Computed values

At the HSE06 on r²SCAN+rVV10 geometries level, rock salt Zn0.67Mg0.33O with Y on 8.33% of the cation sites and compensating vacancies on 4.17% of the cation sites (stress-free, one quasi-random Zn26Mg16Y4O48 cell) (remark: this method missed its lab check) shows a calculated E_g (counting any defect levels) of 3.72 eV.